Hf2NiGeSi (C2/m, monoclinic) by PET-OMat-S (machine-learned potential) -> lowest q = 0 optical phonon frequency ν_opt (minus sign if imaginary) 84.29 1/cm
Ca2AgIn (Fm-3m, cubic) by DFT (PBEsol) -> lowest q = 0 optical phonon frequency ν_opt (minus sign if imaginary) 56.38 1/cm
Mg2SeI2 (R-3m) by MACE-MPA-0+D3(BJ) (machine-learned potential) -> lowest q = 0 optical phonon frequency ν_opt (minus sign if imaginary) 47.72 1/cm
CrAu8Ag2 (P-1, triclinic) by PET-OMat-S (machine-learned potential) (remark: not the ground state) -> lowest q = 0 optical phonon frequency ν_opt (minus sign if imaginary) 47.39 1/cm
La2Sc2Ge2N (I4/mmm, tetragonal) by DFT (PBEsol) -> lowest q = 0 optical phonon frequency ν_opt (minus sign if imaginary) 86.29 1/cm
Pb2CdSSe2 (Imm2, orthorhombic) by PET-OMat-S (machine-learned potential) -> lowest q = 0 optical phonon frequency ν_opt (minus sign if imaginary) -31.27 1/cm
Sc2IrAl (P4/mmm, tetragonal) by PET-OMat-S (machine-learned potential) -> lowest q = 0 optical phonon frequency ν_opt (minus sign if imaginary) 131.4 1/cm
YNiSiN (P4/nmm, tetragonal) by DFT (PBEsol) -> lowest q = 0 optical phonon frequency ν_opt (minus sign if imaginary) 139.4 1/cm
Ag3Cu2 (P4mm, tetragonal) by DFT (PBEsol) -> lowest q = 0 optical phonon frequency ν_opt (minus sign if imaginary) 46.08 1/cm
Ru2Co2NiAl5 (R-3m, rhombohedral) by DFT (PBEsol) -> lowest q = 0 optical phonon frequency ν_opt (minus sign if imaginary) 125.8 1/cm
TaRh2Ni (I4/mmm) by DFT (PBEsol) -> lowest q = 0 optical phonon frequency ν_opt (minus sign if imaginary) 153.5 1/cm
La2Pd6Al (R-3m) by PET-OMat-S (machine-learned potential) -> lowest q = 0 optical phonon frequency ν_opt (minus sign if imaginary) 57.50 1/cm